[vdW-DF-cx] HgBa2CuO4 (space group P4/mmm), Au substituting for Cu, 1 in 4 (remark: doubtful: it includes the strain energy of another functional's geometry): energy of substitution = 1.9 eV
[HSE06] InAlPSb (space group P3m1), neutral In vacancy, 36-atom cell: electronic DOS in a window of about ±0.4 eV centered on the Fermi energy = 0.143 states/eV per atom
[r2SCAN] Rb₂CoS₂ (space group Ibam, No. 72), P(S), 25% P doping (remark: not the ground state): electronic DOS in a window of about ±0.4 eV centered on the Fermi energy = 0.230 states/eV per atom, DOS spin polarization near EF = -3.24 %, total magnetic moment per cell = 6.997 μB, maximum site-projected spin moment = 2.491 μB
[r2SCAN] Ba₄InO, (001) film, ~9 Å thick, indexed on the ordered crystal's axes, outermost Ba replaced by Sr: electronic DOS in a window of about ±0.2 eV centered on the Fermi energy = 0.878 states/eV per atom
[r2SCAN+rVV10] ordered Mg₀.₁₂₅Cd₀.₈₇₅Te (space group I4̄2m, No. 121), vanadium substituting for Cd (site 3 of 3), 1-in-14 replacement (remark: doubtful: it includes the strain energy of another functional's geometry): energy of substitution = 0.9 eV
[MS0] MgTi₃C (space group Pm3̄m, No. 221): electronic DOS in a window of about ±0.4 eV centered on the Fermi energy = 0.565 states/eV per atom
[TM] MgCd₄S₃Te₂ (space group I4̄m2, No. 119): electron effective mass m* = 0.14 m_0
[HSE06] Al₆C₃N₂ (space group R3̄m, No. 166), Sn(Al) (next to 1 C and 3 N), 1-in-24 replacement: calculated largest eigenvalue gap in the neighborhood of the Fermi level = 0.703 eV, calculated electronic gap between occupied and empty levels = 0.000 eV